DFT results

Formula  Symmetry  Functional  Permittivity at 633 nm (ε1)  Permittivity at 633 nm (ε2)
monoclinic hafnium platinum phosphide (Hf₂PtP)  P2₁/m, monoclinic  DFT (r2SCAN)  4.1  15
NdOs4P12  Im-3  DFT (r2SCAN)  19  14
orthorhombic TiRh₅ intermetallic  Cmmm, orthorhombic  DFT (r2SCAN)  -16  41
orthorhombic rhodium iron silicide (Rh₂FeSi)  Cmcm, orthorhombic  DFT (r2SCAN)  3.5  22
TiSnBi  Fddd  DFT (r2SCAN)  1.5  27
rhombohedral SrZrBi₂ intermetallic  R3̄m, rhombohedral  r2SCAN+rVV10  4.9  8.1
tetragonal barium gold indium silicide (Ba₂Au₄InSi₃)  P4̄m2, tetragonal  DFT (r2SCAN)  -2.1  17
orthorhombic Sr₄Ag₃Al intermetallic  Pmm2, orthorhombic  DFT (r2SCAN)  -7.2  9.6
trigonal Sr₃Fe₂GeO₉  P3̄m1, trigonal  r2SCAN+U  1.3  3.3
monoclinic AsTeO₅  C2/c, monoclinic  DFT (r2SCAN)  2.8  0.55
tetragonal BaPd₂Bi₂ intermetallic  I4/mmm, tetragonal  r2SCAN+rVV10  -1.8  13
hexagonal strontium lanthanum nickel boride (SrLaNi₈B₂)  P6/mmm, hexagonal  DFT (r2SCAN)  -0.08  25
monoclinic La₈PtSn₂ intermetallic  C2/m, monoclinic  DFT (r2SCAN)  -4.3  19
orthorhombic LaSc₃ intermetallic  Imm2, orthorhombic  DFT (r2SCAN)  -6.8  22
cubic SrAu₄Sn intermetallic  F4̄3m, cubic  DFT (r2SCAN)  8.0  27
rhombohedral ordered Sc₂Mg₀.₅Zn₀.₅Al  R3̄m, rhombohedral  DFT (r2SCAN)  -2.1  24
orthorhombic Nb₁₄IrGa intermetallic  Cmmm, orthorhombic  DFT (r2SCAN)  -9.5  26
tetragonal barium cobalt phosphide (BaCo₂P₂)  I4/mmm, tetragonal  DFT (r2SCAN)  1.2  10
orthorhombic Mg₂PdIn₅ intermetallic  Cmcm, orthorhombic  DFT (r2SCAN)  -34  23
rhombohedral Ag₃Al₄ intermetallic  R3m, rhombohedral  DFT (r2SCAN)  -29  24
hexagonal ZrRhAu intermetallic  P6₃/mmc, hexagonal  DFT (r2SCAN)  9.6  21
Ca3Rh2Ga9  Immm  DFT (r2SCAN)  -1.1  23
orthorhombic SrLaPd₁₀ intermetallic  Pmmm, orthorhombic  DFT (r2SCAN)  -4.9  21
orthorhombic CaGa₂Al₄ intermetallic  Cmmm, orthorhombic  DFT (r2SCAN)  -6.2  33
orthorhombic CaPdSn₂ intermetallic  Cmcm, orthorhombic  DFT (r2SCAN)  1.3  17
monoclinic Zr₂Ag intermetallic  C2/m, monoclinic  DFT (r2SCAN)  -0.18  25
monoclinic Sc₈RhPt₂ intermetallic  C2/m, monoclinic  DFT (r2SCAN)  0.20  17
monoclinic Pd₈Ag₂Al intermetallic  C2/m, monoclinic  DFT (r2SCAN)  -9.6  20
tetragonal NbMn₂Ga₅ intermetallic  I4/mmm, tetragonal  DFT (r2SCAN)  4.3  26
Y2InP  R-3m  r2SCAN+rVV10  6.3  12
monoclinic ZnGa₂Al₄ intermetallic  P2₁/m, monoclinic  DFT (r2SCAN)  -52  19
monoclinic cobalt tantalum telluride (Co₂TaTe₆)  C2/m, monoclinic  r2SCAN+rVV10  2.1  17